When Lu2ZrN3 (P63/mmc) is calculated with r²SCAN, the largest atomic magnetic moment is 0.22 μB, the spontaneous magnetization is 0.00 T, the absolute value of the spin polarization at E_F is 0.00 % and the E(lowest non-FM order) − E(FM) is -4 meV per magnetic atom. We ran the study of doping limits (r2SCAN, against HSE06's band edges) on Sc4Se5S (C2/m) and found that its CBM energy minus n-type Fermi-level pinning energy is -0.88 eV and its p-type Fermi-level pinning energy above the valence-band maximum is 0.24 eV. When the (40-1) surface of PtIn (C2/m) is calculated with r²SCAN, the work function is 4.33 eV. We ran r²SCAN on tetragonal Sc-Ag-Ga-Sn compound Sc8Ag4Ga3Sn (P4/mmm) and found that its volumetric mass density is 5.84 g/cm^3, its formation energy ΔE_cp relative to the most competing phases is 62 meV atom⁻¹, its atomisation energy per atom is 3.94 eV/atom and its total density of states (TDOS) at E_F is 0.73 per eV per atom. When orthorhombic Ge2 Mo1 O6 (Pbcn) is calculated with r2SCAN+U, the modulus of rigidity is 126 GPa and the Young's modulus is 325 GPa. We ran a search for surface states (r2SCAN) on hexagonal SrMg2As2 (strontium magnesium arsenide) (P63/mmc) (remark: may differ on a face or cut of like energy) and found that its calculated extension of empty surface states into the gap from the conduction band edge is 0.03 eV, its calculated extent of occupied surface states into the band gap is 0.00 eV and its calculated combined extension of occupied and unoccupied surface states into the gap is 0.03 eV. When MnHf2N4 (P63/mmc) is calculated with r²SCAN, the formation energy per atom is -1.30 eV/atom. When monoclinic NaLa2CoO6 (sodium lanthanum cobalt oxide) (P21/c) is calculated with HSE, the calculated band gap is 2.17 eV. When tetragonal As16 Cu2 Mo1 Sn7 Zn6 (P-4) is calculated with r2SCAN+rVV10 (remark: the magnetic order is undecided), the largest atomic magnetic moment is 1.11 μB, the spontaneous magnetization is 0.02 T, the absolute value of the spin polarization at E_F is 23 % and the E(lowest non-FM order) − E(FM) is 2 meV per magnetic atom. We ran r²SCAN on tetragonal Ba1 Na1 O6 Sn1 Ta1 (P4/nmm) and found that its formation energy per atom is -2.66 eV/atom. When As2S9 (R32) is calculated with r2SCAN+rVV10, the volumetric mass density is 2.12 g/cm^3, the formation energy ΔE_cp relative to the most competing phases is 81 meV atom⁻¹ and the atomisation energy per atom is 3.07 eV/atom. We ran HSE on Li4YMgN3 (C222) and found that its calculated band gap is 3.40 eV. We ran r2SCAN+D4 on rhombohedral BiAs (bismuth arsenide) (R3) and found that its volumetric mass density is 7.70 g/cm^3 and its total density of states (TDOS) at E_F is 0.14 per eV per atom. We ran r²SCAN on tetragonal Rb2MgCdF6 (rubidium magnesium cadmium fluoride) (P4/mmm) and found that its volumetric mass density is 4.60 g/cm^3, its formation energy ΔE_cp relative to the most competing phases is 15 meV atom⁻¹ and its atomisation energy per atom is 4.08 eV/atom. In the lab, PbS (Fm-3m) shows a smallest direct gap of 0.41 eV (rocksalt, 300 K, direct). We ran HSE on rock-salt PbS and found that its calculated lowest direct bandgap is 0.80 eV. We ran r2SCAN+rVV10 on the (001) face of tetragonal CsLaTe4 (cesium lanthanum telluride) (P4/nbm) and found that its ionization potential (IP) is 1.66 eV. We ran r²SCAN on orthorhombic BaSrTa2O7 (barium strontium tantalum oxide) (Immm) and found that its modulus of rigidity is 76 GPa and its Young's modulus is 191 GPa. When the tetragonal Al6 As8 Mg1 Si1 (104) surface (P-421m) is calculated with r²SCAN, the surface energy per unit area is 0.82 J/m2. We ran r2SCAN+rVV10 on Se2S (C2) and found that its formation energy per atom is 0.03 eV/atom. When the triclinic Hf2 Ir2 Rh5 Sb7 Ta4 (01-1) surface (P1) is calculated with r²SCAN (remark: may be polar), the surface energy per unit area is 1.84 J/m2. We ran HSE on orthorhombic Mo5 O2 S8 (Cmcm) and found that its calculated band gap is 1.58 eV. We ran GGA-PBEsol on trigonal Ni-In-Al compound Ni2In2Al (P-3m1) and found that its volumetric mass density is 7.80 g/cm^3, its formation energy ΔE_cp relative to the most competing phases is 45 meV atom⁻¹ and its total density of states (TDOS) at E_F is 0.29 per eV per atom. We ran evGW0 from r2SCAN on hexagonal Ca2 S1 Se1 (P63/mmc) and found that its minimum direct band gap (evGW0) is 5.24 eV. When IrIn31Sb32 (Cm) is calculated with HSE, the calculated band gap is 0.00 eV. We ran GGA-PBEsol on tetragonal Li-Ru-Al compound LiRuAl2 (P4/mmm) and found that its net magnetic moment μ is 0.00 μB/atom. When monoclinic Rb2KZr2I7 (rubidium potassium zirconium iodide) (C2/c) is calculated with r2SCAN+rVV10, the volumetric mass density is 4.49 g/cm^3, the formation energy ΔE_cp relative to the most competing phases is 41 meV atom⁻¹ and the atomisation energy per atom is 3.39 eV/atom. We ran HSE06, as a correction to r2SCAN+rVV10 on the (001) surface of RbCuZnTe2 (I-4m2) (remark: the crystal distorts in a learned potential) and found that its HSE06-calculated ionization energy (IE) is 2.13 eV and its electron affinity χ calculated with HSE06 is 0.20 eV. We ran HSE on trigonal H2 Mg3 Mo2 N8 W2 (P-3m1) and found that its calculated band gap is 0.94 eV. When triclinic La3 O24 Ru4 Sr5 Ta4 (P1) is calculated with r²SCAN, the mean atomic volume is 12.7 Å³ per atom. We ran r²SCAN on the (10-1) surface of LiZn6RuMo16O56 (P1) (remark: may be polar) and found that its surface energy per unit area is 0.27 J/m2. We ran r²SCAN on LaIr2Ge2 (P4/nmm) and found that its volumetric mass density is 11.87 g/cm^3, its formation energy ΔE_cp relative to the most competing phases is -62 meV atom⁻¹, its atomisation energy per atom is 6.05 eV/atom and its total density of states (TDOS) at E_F is 0.52 per eV per atom. When triclinic Al4 Cu1 Ga3 N24 V6 Zn10 (P1) is calculated with r²SCAN, the net magnetic moment μ is 0.00 μB/atom.